Computed values

* Ge4O14Pb3SnZn [#5]: r2SCAN+U, scaled to measurement Mn²⁺ emission energy (r2SCAN+U) 1.84 eV